When Ga substituting for Si (Ga_Si) (next to 3 Si and 1 Sn) in ordered Si0.5Sn0.5 (space group R3m) (6.25% Ga) is calculated with DFT-PBE, the density of states within about 0.4 eV of the Fermi energy is 0.098 states/eV per atom.
When CaF2-type CoSi2 is calculated with WC, the density of states within about 0.4 eV of the Fermi energy is 0.360 states/eV per atom.
When Si substituting for As (next to 4 Nb and 2 Ta) in TaNb5As3P3 (space group Cm) (16.7% Si) is calculated with rev-vdW-DF2, the density of states within about 0.4 eV of the Fermi energy is 0.312 states/eV per atom.
When Ni3PdSi4 (space group Pm) is calculated with RPBE, the density of states within about 0.4 eV of the Fermi energy is 0.282 states/eV per atom.
We ran DFT (r2SCAN) on FeMnVTi (space group P4mm) and found that its density of states within about 0.4 eV of the Fermi energy is 0.343 states/eV per atom.
We ran DFT (LDA) on a neutral missing C atom (v_C) (site 2 of 3) in Si2CGe (space group Pm) (24-atom cell) and found that its density of states within about 0.4 eV of the Fermi energy is 0.195 states/eV per atom.
We ran optB88-vdW on As substituting for Ge (As_Ge) (site 2 of 5) in ordered Sn0.5Ge0.5 (space group Imm2) (10% As) and found that its density of states within about 0.4 eV of the Fermi energy is 0.202 states/eV per atom.
When a neutral missing N atom (v_N) in δ′-Ti2N (30-atom cell) is calculated with DFT-PBE, the density of states within about 0.4 eV of the Fermi energy is 0.579 states/eV per atom.
We ran DFT-PBE on Zr3C2N (space group P6322) and found that its density of states within about 0.4 eV of the Fermi energy is 0.310 states/eV per atom.
We ran DFT (LDA) on Sb substituting for S (Sb_S) (site 4 of 6) in MoTiPdS6 (space group Cm) (1 in 18) and found that its density of states within about 0.4 eV of the Fermi energy is 0.315 states/eV per atom.
When ReMo4S10 (space group Cm) is calculated with vdW-DF-cx (remark: doubtful), the density of states within about 0.4 eV of the Fermi energy is 0.286 states/eV per atom.
When vanadium substituting for Ta in MoW2TaN4 (space group P-3m1) (1 in 4) is calculated with rVV10, the density of states within about 0.4 eV of the Fermi energy is 0.443 states/eV per atom.
When SnSi2Ge3 (space group P3m1) is calculated with DFT (r2SCAN), the density of states within about 0.4 eV of the Fermi energy is 0.064 states/eV per atom.
We ran DFT-PBE on In substituting for Pd (In_Pd) in Cu4PdLa (space group R3m) (1 in 4) and found that its density of states within about 0.4 eV of the Fermi energy is 0.426 states/eV per atom.
When Pb substituting for Nb (Pb_Nb) (next to 3 C and 3 N) in Nb2TaCN2 (space group P3m1) (1 in 8) is calculated with revTPSS, the density of states within about 0.4 eV of the Fermi energy is 0.364 states/eV per atom.
We ran DFT-PBE on Mn substituting for Mo (Mn_Mo) in MoNiP2 (space group P63/mmc) (1 in 8) and found that its density of states within about 0.4 eV of the Fermi energy is 0.377 states/eV per atom, its spin polarization around the Fermi energy is 7.55 % and its maximum local spin moment is 1.852 μ_B.
When Bi substituting for W (Bi_W) in MoW2NbSe8 (space group P-6m2) (12.5% Bi) is calculated with rev-vdW-DF2, the density of states within about 0.4 eV of the Fermi energy is 0.356 states/eV per atom.
We ran DFT-PBE on Pb substituting for Bi (Pb_Bi) in Mn2SbBi (space group P-6m2) (25% Pb) and found that its density of states within about 0.4 eV of the Fermi energy is 0.563 states/eV per atom, its spin polarization around the Fermi energy is -6.71 %, its net spin magnetic moment per cell is 26.83 μ_B and its maximum local spin moment is 3.446 μ_B.
When P substituting for Ge (site 3 of 3) in SnSi4C2Ge3 (space group Cm) (1 in 9) is calculated with DFT (LDA), the density of states within about 0.4 eV of the Fermi energy is 0.104 states/eV per atom.
We ran AM05 on RuHfP (space group P31m) and found that its density of states within about 0.4 eV of the Fermi energy is 0.498 states/eV per atom.
We ran r2SCAN+D3(BJ)-ATM on Ga6InAs2Sb5 (space group R3m) and found that its density of states within about 0.4 eV of the Fermi energy is 0.037 states/eV per atom.
When V substituting for Ta in TaIrO4 (space group Pmn21) (1 in 4) is calculated with vdW-DF-cx, the density of states within about 0.4 eV of the Fermi energy is 0.362 states/eV per atom, the spin polarization around the Fermi energy is 20.17 %, the net spin magnetic moment per cell is 1.61 μ_B and the maximum local spin moment is 1.616 μ_B.
When Zn substituting for Al (Zn_Al) in Al4CuRu (space group P4/mmm) (3.12% Zn) is calculated with DFT-PBEsol, the density of states within about 0.4 eV of the Fermi energy is 0.366 states/eV per atom.
When Ru4GeB (space group P4mm) is calculated with DFT (r2SCAN), the density of states within about 0.4 eV of the Fermi energy is 0.779 states/eV per atom.
We ran r2SCAN+D3(BJ) on GaInNAs (space group Pmc21) and found that its density of states within about 0.4 eV of the Fermi energy is 0.148 states/eV per atom.
When Sc3Au3Ga8 (space group C2/m) is calculated with DFT-PBE, the density of states within about 0.4 eV of the Fermi energy is 0.419 states/eV per atom.
We ran DFT (LDA) on TaW2HfSe8 (space group P-6m2) and found that its density of states within about 0.4 eV of the Fermi energy is 0.314 states/eV per atom.
When IrNiSi2 (space group Pmn21) is calculated with r2SCAN+rVV10, the density of states within about 0.4 eV of the Fermi energy is 0.183 states/eV per atom.
We ran DFT (r2SCAN) on Ge substituting for P (Ge_P) (site 1 of 6) in ordered Ta0.5Nb0.5P (space group Cm) (16.7% Ge) (remark: doubtful) and found that its density of states within about 0.4 eV of the Fermi energy is 0.332 states/eV per atom.
We ran DFT-PBEsol on Se substituting for N (Se_N) in Ti2CN (space group R-3m) (25% Se) and found that its density of states within about 0.4 eV of the Fermi energy is 0.357 states/eV per atom.
When neutral interstitial H (H_i) in fcc Ru (27-atom cell) is calculated with SCAN, the density of states within about 0.4 eV of the Fermi energy is 0.925 states/eV per atom.
We ran PBE+D3(BJ) on neutral antisite Se on the Pt sublattice (Se_Pt) (site 1 of 3) in ordered PtSe1.5Te0.5 (space group P-3m1) (36-atom cell) and found that its density of states within about 0.4 eV of the Fermi energy is 0.330 states/eV per atom.